When one Ni adatom on O/TiN(111) (θ_O = 1 ML, O on the sites of the next N layer) is calculated with r²SCAN+rVV10 (remark: an idealized termination), the distance to the nearest O atom (at the easiest hop's saddle) is 1.96 Å, the height above the clean surface's outermost atom (at the easiest hop's saddle) is 1.19 Å, the Bader charge (at the easiest hop's saddle) is 0.90 e and the magnitude of its Hirshfeld spin moment (at the easiest hop's saddle) is 1.04 μB.
When a single Zr adatom on bare MgO(100) is calculated with r²SCAN+rVV10 (remark: functionals disagree on its spin), the distance to the nearest O atom (at its lowest site) is 1.95 Å, the height above the clean surface's outermost atom (at its lowest site) is 2.24 Å, the Bader charge (at its lowest site) is 0.00 e and the magnitude of its Hirshfeld spin moment (at its lowest site) is 0.00 μB.